Computed values

With r2SCAN, we obtain for a Ga atom (bonded to 4 O; 2.70 Å from the defect) at interstitial H (charge -1; as a hydroxyl; nearest metals Ga at 2.3 Å, Zn at 2.5 Å, Ga at 2.7 Å, Ga at 2.8 Å and Zn at 3.0 Å) in underdense amorphous InGaZnO4 of density 4.75 g/cm³ (remark: not checked against measurements; a learned potential made the glass; it may ionize in a larger cell; metals trap two of the electrons, and in HSE06 such forms are almost never as stable as charge +1; includes a lasting rearrangement of the glass; without the cell's charged background, about 0.2 eV higher per unit of positive charge; with the core hole its sign may differ) an initial-state Ga 1s binding-energy shift (relative to its element's mean in the defect-free film) of 0.20 eV and an initial-state Ga 1s binding-energy shift (relative to the same atom without the defect) of -0.17 eV.